SrInAlTe4 (space group P4/nbm), (211) surface; DFT-r2SCAN; surface energy γ: 0.3 J/m2
Ta4Nb2W3 (space group #164), (11-20) face; DFT-r2SCAN; surface energy γ: 2.8 J/m2